Simulation summary

compound, space group, method, enthalpy of formation [eV atom⁻¹]
ScNbSnC, "P3̄m1, #164", r²SCAN, -0.63
Hf₆AuAl₂, "P6̄2m, #189", r²SCAN, -0.36
Sc₂Hf₄Sn₃N₃, "C2/c, #15", r²SCAN, -1.22
Hf2V3Al, R-3m, r²SCAN, -0.14
Ba₂As₃, "P2₁/c, #14", r2SCAN+rVV10, -1.14
C2H9N2O5PTi, P21/c, r2SCAN+U+rVV10, -1.19
Hf3Nb2B6, Cmmm, r²SCAN, -0.89
Y₂FeNi₃Ge₄, "P4̄m2, #115", r²SCAN, -0.64
Zr₃Fe, "Pnma, #62", r²SCAN, 0.04
La₁₁Ir₄In₉, "Cmmm, #65", r²SCAN, -0.75
Zr₂FeSi₂, "C2/m, #12", r²SCAN, -0.80
LaInAl, "Pnma, #62", r²SCAN, -0.57
Ag7Au2In2, C2/m, r²SCAN, -0.01
RbK₂YbV₂O₈, "P3̄m1, #164", r²SCAN, -2.73
Ba3AlBi3, Cmce, r2SCAN+rVV10, -0.98
Zn5Ga6Al, C2/m, r²SCAN, 0.09